{"formula": "Pt3PdZn4", "sg": "No. 25", "case": "+2.25% (001) biaxial strain, out-of-plane dimension fixed", "xc": "SevenNet-l3i5 (machine-learned potential)", "energy relative to the unstrained cell [meV/atom]": 14.61, "mean in-plane stress, positive in tension [GPa]": 6.559}
{"formula": "ordered WSe0.75Te1.25", "sg": "No. 156", "xc": "HSE06@PBE", "theoretical smallest direct gap [eV]": 1.335}
{"formula": "InGa3N4", "sg": "P3m1", "xc": "TPSS", "volume [Å³ per atom]": 12.6}
{"formula": "In3P2As", "sg": "No. 44", "xc": "r2SCAN", "bulk modulus [GPa]": 64}